gaseous CuCp, name: (cyclopentadienyl)copper by PBE0-D3(BJ)//ωB97X-D3(BJ) (remark: not checked against measurements) -> vertical ionisation energy (VIE) 7.57 eV, adiabatic ionization potential 7.43 eV, vertical EA 0.73 eV
gaseous Si(SiH3), name: (silyl)silicon by CCSD(T)//ωB97X-D3(BJ) (remark: not checked against measurements) -> vertical ionisation energy (VIE) 7.78 eV, vertical EA 1.63 eV, adiabatic EA 1.75 eV, VDE (anion) 1.85 eV
gaseous HfF(NMe2)2, name: bis(dimethylamido)fluorohafnium by r2SCAN-D4//ωB97X-D3(BJ) (remark: not checked against measurements) -> vertical ionisation energy (VIE) 6.24 eV, adiabatic ionization potential 6.02 eV, vertical EA 0.23 eV, adiabatic EA 0.24 eV, VDE (anion) 0.37 eV
gaseous RhBr4, name: rhodium tetrabromide by ωB97M-V//ωB97X-D3(BJ) (remark: not checked against measurements; spin-contaminated) -> vertical ionisation energy (VIE) 9.72 eV
gaseous Hf(EtCp)(NMe2), name: (dimethylamido)(ethylcyclopentadienyl)hafnium by PBE0-D3(BJ)//ωB97X-D3(BJ) (remark: not checked against measurements) -> vertical ionisation energy (VIE) 5.88 eV, first adiabatic ionization energy (cation relaxes to a rearranged structure) 5.00 eV, vertical EA 0.26 eV, adiabatic EA 0.31 eV, VDE (anion) 0.33 eV
gaseous Cu(thd), name: (2,2,6,6-tetramethyl-3,5-heptanedionato)copper by ωB97M-V//ωB97X-D3(BJ) (remark: not checked against measurements; the double hybrid and the other functionals disagree) -> vertical ionisation energy (VIE) 7.89 eV, adiabatic ionization potential 7.52 eV
gaseous HfEtCl, name: chloro(ethyl)hafnium by CCSD(T)//ωB97X-D3(BJ) (remark: not checked against measurements; the spin-orbit correction may lower a closed shell slightly too much) -> vertical ionisation energy (VIE) 7.30 eV, first adiabatic ionization energy (cation relaxes to a rearranged structure) 6.76 eV, vertical EA 0.62 eV, adiabatic EA 0.75 eV
gaseous MoCl3(NCMe), name: (acetonitrile)trichloromolybdenum by PBE0-D3(BJ)//ωB97X-D3(BJ) (remark: not checked against measurements) -> vertical ionisation energy (VIE) 7.82 eV, adiabatic ionization potential 6.87 eV, vertical EA 1.32 eV, adiabatic EA 2.22 eV, VDE (anion) 2.81 eV
gaseous HNCO, name: isocyanic acid by r2SCAN-D4//ωB97X-D3(BJ) (remark: this method's mean absolute error is over its lab check's limit) -> vertical ionisation energy (VIE) 11.56 eV
gaseous Al(OMe)2, name: dimethoxoaluminium by r2SCAN-D4//ωB97X-D3(BJ) (remark: not checked against measurements) -> vertical ionisation energy (VIE) 8.15 eV, adiabatic ionization potential 6.98 eV, vertical EA 0.93 eV, adiabatic EA 1.33 eV, VDE (anion) 1.68 eV
gaseous AsHPh, name: hydrido(phenyl)arsenic by CCSD(T)//ωB97X-D3(BJ) (remark: not checked against measurements) -> vertical ionisation energy (VIE) 7.68 eV, adiabatic ionization potential 7.62 eV, vertical EA 1.38 eV, adiabatic EA 1.45 eV, VDE (anion) 1.43 eV
gaseous Si(OMe)2(OiPr), name: isopropoxodimethoxosilicon by ωB97M-V//ωB97X-D3(BJ) (remark: not checked against measurements) -> vertical ionisation energy (VIE) 7.40 eV, adiabatic ionization potential 5.78 eV, vertical EA 0.60 eV, adiabatic EA 1.57 eV, VDE (anion) 2.40 eV
gaseous Ru(CO)3(NCMe), name: (acetonitrile)tricarbonylruthenium by ωB97M-V//ωB97X-D3(BJ) (remark: not checked against measurements) -> vertical ionisation energy (VIE) 7.15 eV, vertical EA 0.29 eV, adiabatic EA 0.53 eV, VDE (anion) 1.13 eV
gaseous Nb(OEt), name: ethoxoniobium by r2SCAN-D4//ωB97X-D3(BJ) (remark: not checked against measurements) -> vertical ionisation energy (VIE) 6.56 eV, adiabatic ionization potential 6.09 eV, vertical EA 0.44 eV, adiabatic EA 0.47 eV, VDE (anion) 0.49 eV
gaseous SnMe(OMe)3, name: trimethoxo(methyl)tin by B2GP-PLYP-D3(BJ)//ωB97X-D3(BJ) (remark: not checked against measurements) -> vertical ionisation energy (VIE) 9.96 eV, adiabatic ionization potential 9.01 eV, adiabatic EA 0.54 eV, VDE (anion) 2.14 eV
gaseous Mo(CO)2(PF3), name: dicarbonyl(trifluorophosphine)molybdenum by B2GP-PLYP-D3(BJ)//ωB97X-D3(BJ) (remark: not checked against measurements) -> vertical ionisation energy (VIE) 8.60 eV, adiabatic ionization potential 8.27 eV, vertical EA 1.35 eV, adiabatic EA 1.48 eV, VDE (anion) 1.53 eV
gaseous ZrF4(NCMe), name: (acetonitrile)tetrafluorozirconium by r2SCAN-D4//ωB97X-D3(BJ) (remark: not checked against measurements) -> vertical ionisation energy (VIE) 11.99 eV, first adiabatic ionization energy (cation relaxes to a rearranged structure) 10.68 eV, adiabatic EA 0.86 eV, VDE (anion) 2.51 eV
gaseous SiH3(Me-amd), name: (N,N'-dimethylacetamidinato)silane by CCSD(T)//ωB97X-D3(BJ) (remark: not checked against measurements) -> vertical ionisation energy (VIE) 8.29 eV, first adiabatic ionization energy (cation relaxes to a rearranged structure) 7.33 eV
gaseous P(vinyl)2, name: divinylphosphorus by ωB97M-V//ωB97X-D3(BJ) (remark: not checked against measurements) -> vertical ionisation energy (VIE) 7.40 eV, adiabatic ionization potential 7.33 eV, vertical EA 1.17 eV, adiabatic EA 1.31 eV, VDE (anion) 1.34 eV
gaseous WO2S, name: dioxosulfidotungsten by PBE0-D3(BJ)//ωB97X-D3(BJ) (remark: not checked against measurements) -> vertical ionisation energy (VIE) 9.83 eV, adiabatic ionization potential 9.55 eV, vertical EA 3.36 eV, adiabatic EA 3.59 eV, VDE (anion) 4.17 eV
gaseous PhSH, name: benzenethiol by B2GP-PLYP-D3(BJ)//ωB97X-D3(BJ) -> vertical ionisation energy (VIE) 8.32 eV, adiabatic ionization potential 8.22 eV
gaseous Al(NEtMe)3, name: tris(ethylmethylamido)aluminium by PBE0-D3(BJ)//ωB97X-D3(BJ) -> vertical ionisation energy (VIE) 7.34 eV
gaseous Ga(allyl)Me2, name: (allyl)dimethylgallium by r2SCAN-D4//ωB97X-D3(BJ) (remark: not checked against measurements) -> vertical ionisation energy (VIE) 8.15 eV, adiabatic ionization potential 7.34 eV, adiabatic EA 0.25 eV, VDE (anion) 0.96 eV
gaseous GeH(OMe), name: hydrido(methoxo)germanium by CCSD(T)//ωB97X-D3(BJ) (remark: not checked against measurements) -> vertical ionisation energy (VIE) 9.39 eV, adiabatic ionization potential 8.82 eV, vertical EA 0.39 eV, adiabatic EA 0.60 eV, VDE (anion) 0.76 eV